DFT results

- Ta₄SnC₃Ge₂ (No. 156): GGA-PBEsol E_f 0.34 eV per atom
- NbYLi₄O₆ (No. 5): SevenNet-l3i5 (machine-learned potential) (remark: without LO-TO splitting) maximum zone-center phonon frequency (no LO-TO splitting) 703 cm⁻¹
- NiLaO₃ (No. 221): WC density of states within about 0.2 eV of the Fermi energy 0.251 states/eV per atom
- ordered Mg₀.₈Zn₀.₂Se (No. 12): GGA-PBEsol E_f -1.14 eV per atom
- calcium chromate (No. 141), -0.75% isotropic strain within the (001) plane: revPBE (remark: doubtful) directionally averaged hole effective mass (harmonic mean) 5.091 mₑ
- Al₃In₃P₂Sb₄ (No. 156), at a pressure of 2 GPa: r²SCAN ΔV/V -3.290 %
- 14H-silicon carbide (No. 156), -0.8% strain applied along the [1-100] axis: r²SCAN calculated VBM–CBM gap 2.07 eV [experimental value: unstrained SiC (3C): band gap = 2.3 eV (indirect; same value listed for 0 K and room temperature)]
- ordered MgTe₀.₂₅Se₀.₇₅ (No. 215): PET-OMat-S (machine-learned potential) lowest optical phonon frequency at Γ (imaginary shown as negative) 65.27 cm⁻¹
- Pt₃CoSi₈ (No. 166): GGA-PBE E_f -0.45 eV per atom
- vanadium(III) oxyfluoride (No. 148): revTPSS (remark: doubtful: it includes the strain energy of another functional's geometry) E_f -2.41 eV per atom
- In4Ga2P3As3 (Cm): HSE06@PBE calculated VBM–CBM gap 0.93 eV
- Al₇P₂As₅ (No. 160): LDA (remark: doubtful: it includes the strain energy of another functional's geometry) E_f -0.52 eV per atom
- γ-Si3N4 (Fd-3m), +1.5% biaxial strain in the (001) plane, other dimensions held: r²SCAN strain energy 8.516 meV/atom, average in-plane stress (tensile positive) 10.65 GPa
- ordered Cd₀.₅Zn₀.₅F₂, 2D sheet, uniaxial strain εxx = +2.4%, x ∥ shortest lattice vector: LAK E_vac − E_VBM 9.14 eV
- NiHfSi₄ (No. 13), at a pressure of 9 GPa: GGA-PBEsol D_calc 7.344 g/cc, ⟨dNN⟩ 2.456 angstrom, minimum distance from Ni to its nearest neighbors 2.354 angstrom, d_max from Ni to its first coordination shell 2.592 angstrom, ΔV/V -9.909 %
- CuFe₅O₈ (No. 166): PET-OMat-S (machine-learned potential) (remark: not the ground state) volume per atom 11.1 Å3/atom
- rock-salt InSb (Fm-3m): LDA density of states within about 0.2 eV of the Fermi energy 0.591 states/eV per atom, mean Fermi speed 10.52 10⁵ m/s
- NiCu₄La (No. 65), -3% (001) biaxial strain, out-of-plane dimension fixed: CHGNet 0.3.0 (machine-learned potential) strain energy 19.73 meV/atom, average in-plane stress (tensile positive) -7.394 GPa
- In4TeSe2S (P3m1): GW (G0W0@PBE) calculated minimum vertical band gap 0.799 eV
- K3W4O12 (Im-3m), at 8 GPa: GGA-PBEsol calculated VBM–CBM gap 0.00 eV
- ordered CdSe₀.₄Te₀.₆ (No. 8): HSE06@PBE calculated minimum vertical band gap 1.071 eV
- W3NbS4Te4 (P3m1), -1.2% biaxial strain in the (0001) plane: r2SCAN+D3(BJ) out-of-plane strain normal to (0001) 0.489 %
- Fe₄DyLu (No. 216), -1.2% isotropic strain within the (001) plane: SCAN magnetic moment 0.50 μB per atom
- NbTiSi₄ (No. 22), +1.6% strain applied along the [100] axis: GGA-PBEsol density of states within about 0.2 eV of the Fermi energy 0.248 states/eV per atom, strain energy 3.671 meV/atom, uniaxial normal stress (compression negative) 5.388 GPa